Computed values

compound	space group	system	functional	result	measured
B1 yttrium monoselenide	-	neutral hydrogen interstitial defect (H_i), 32-atom simulation cell	DFT-LDA	D(E) averaged from about 0.4 eV below to about 0.4 eV above EF 0.508 states/eV per atom	-
Ag2InSe2S	#9	-	DFT-LDA	D(E) averaged from about 0.4 eV below to about 0.4 eV above EF 0.521 states/eV per atom	-
GaAlNAs	#17	antimony incorporated on the arsenic sublattice (Sb_As), 1-in-8 replacement	HSE06 hybrid DFT	D(E) averaged from about 0.4 eV below to about 0.4 eV above EF 0.117 states/eV per atom	-
orthorhombic tungsten monoboride	-	phosphorus incorporated on the boron sublattice (P_B), with 25% phosphorus	r2SCAN meta-GGA	D(E) averaged from about 0.4 eV below to about 0.4 eV above EF 0.400 states/eV per atom	-
MgSnIn4S8	R3m	-	DFT (PBEsol)	D(E) averaged from about 0.4 eV below to about 0.4 eV above EF 0.197 states/eV per atom	-
B2 VRu	#221	lead incorporated on the vanadium sublattice (Pb_V), 1-in-16 replacement	MS-PBEl	D(E) averaged from about 0.4 eV below to about 0.4 eV above EF 1.327 states/eV per atom	-
Co4Cu3NiP4	#121	-	DFT (PBEsol)	D(E) averaged from about 0.4 eV below to about 0.4 eV above EF 0.534 states/eV per atom; formation energy referenced to the P4/nmm phases of CoNiP and CoCuP 1.929 meV per atom	-
L12 MnPt3	-	-	r2SCAN meta-GGA	D(E) averaged from about 0.4 eV below to about 0.4 eV above EF 0.682 states/eV per atom; maximum site-projected spin moment 4.120 μ_B	ordered moment 3.64 μB (Cu3Au type, for Mn, ordered state)
FeCoAs	#157	rhodium incorporated on the cobalt sublattice (Rh_Co), 1-in-9 replacement	r2SCAN meta-GGA	D(E) averaged from about 0.4 eV below to about 0.4 eV above EF 0.671 states/eV per atom; spin polarisation in the vicinity of the Fermi level -34.10 %; total spin magnetic moment of the cell 26.81 μ_B; maximum site-projected spin moment 2.895 μ_B	-
ZrNi2Si2	#139	-	DFT-LDA	D(E) averaged from about 0.4 eV below to about 0.4 eV above EF 0.615 states/eV per atom	-
Sc6SeS5	#12	-	HSE06 hybrid DFT	D(E) averaged from about 0.4 eV below to about 0.4 eV above EF 0.405 states/eV per atom	-
CaY3Ag4	#123	neutral interstitial yttrium (Y_i), 32-atom simulation cell	r2SCAN meta-GGA	D(E) averaged from about 0.4 eV below to about 0.4 eV above EF 0.667 states/eV per atom	-
Hf3P	#63	neutral hydrogen interstitial defect (H_i), 24-atom simulation cell	HSE06 hybrid DFT	D(E) averaged from about 0.4 eV below to about 0.4 eV above EF 0.391 states/eV per atom	-
copper(I) telluride	#12	neutral interstitial copper (Cu_i), 24-atom simulation cell	r²SCAN+D3(BJ)-ATM	D(E) averaged from about 0.4 eV below to about 0.4 eV above EF 0.220 states/eV per atom	-
Au7Al5	#12	silicon incorporated on the aluminum sublattice (Si_Al) (12-fold site), 1-in-15 replacement	r²SCAN+D3(BJ)-ATM	D(E) averaged from about 0.4 eV below to about 0.4 eV above EF 0.257 states/eV per atom	-
Zr2Si	I4/mcm	Ir substituting for Zr, 1 in 16	HISS	D(E) averaged from about 0.4 eV below to about 0.4 eV above EF 0.410 states/eV per atom	-
MgTiPd	#129	neutral palladium antisite on the titanium site (Pd_Ti), 54-atom simulation cell	r2SCAN meta-GGA	D(E) averaged from about 0.4 eV below to about 0.4 eV above EF 0.542 states/eV per atom	-
Ti2Ag	#139	rhenium incorporated on the titanium sublattice (Re_Ti), 1-in-18 replacement	DFT (PBEsol)	D(E) averaged from about 0.4 eV below to about 0.4 eV above EF 0.903 states/eV per atom	-
MgYAlGe2	#156	-	HSE12	D(E) averaged from about 0.4 eV below to about 0.4 eV above EF 0.095 states/eV per atom	-
CuAl2-type dichromium boride	-	bromine incorporated on the boron sublattice (Br_B), 1-in-8 replacement	SG4	D(E) averaged from about 0.4 eV below to about 0.4 eV above EF 0.893 states/eV per atom	-
Pd6MnNiS8	P2/m	-	DFT (PBEsol)	D(E) averaged from about 0.4 eV below to about 0.4 eV above EF 0.294 states/eV per atom; spin polarisation in the vicinity of the Fermi level -33.09 %; maximum site-projected spin moment 3.522 μ_B; formation energy referenced to the P42/m phases of Pd3NiS4 and Pd3MnS4 0.621 meV per atom	-
Rh2Al5	#194	cobalt incorporated on the rhodium sublattice (Co_Rh) (9-fold site), 1-in-8 replacement	mTASK	D(E) averaged from about 0.4 eV below to about 0.4 eV above EF 0.139 states/eV per atom	-
FeAl6Si2	#189	-	vdW-DF-cx	D(E) averaged from about 0.4 eV below to about 0.4 eV above EF 0.371 states/eV per atom	-
V5S8	C2/m	Ru substituting for V (site 1 of 3), 1 in 10	HSE06 hybrid DFT	D(E) averaged from about 0.4 eV below to about 0.4 eV above EF 0.111 states/eV per atom; spin polarisation in the vicinity of the Fermi level -6.31 %; total spin magnetic moment of the cell 9.004 μ_B; maximum site-projected spin moment 1.742 μ_B	-